Calculations on the band of the C-C stretch of CH bonded to two C and Hf (mixed with the bend of CH bonded to two C and Hf; the 2nd highest in wavenumber of 3 such; 6 modes per cell) at the reacting site after the step O-H* + Hf(MeCp)2Me(OMe) → O-Hf(MeCp)2Me* + MeOH on OH-terminated α-cristobalite SiO₂(101) with 4.9 single Si-OH groups per nm² (1.6 nm² cell) with r2SCAN+rVV10 (remark: such values missed their lab check in r2SCAN+rVV10; the product may have lower forms) yield a harmonic wave number of the lowest-energy mode in the band of 1374 cm⁻¹ and a highest harmonic frequency in the band of 1451 cm⁻¹. With r2SCAN+rVV10, we obtain for the band of the bend of OH bonded to two Hf (the higher in wavenumber of 2 such; 2 modes per cell) at the reacting site before the step O-H* + Si2Cl6 → O-Si(SiCl3)Cl2* + HCl (SiCl3 = trichlorosilyl) on hydroxylated m-HfO₂(-111) (2.3 terminal OH and 2.3 μ-OH per nm²) (1.3 nm² cell) (remark: such values missed their lab check in r2SCAN+rVV10) a harmonic wave number of the lowest-energy mode in the band of 1081 cm⁻¹ and a highest harmonic frequency in the band of 1089 cm⁻¹.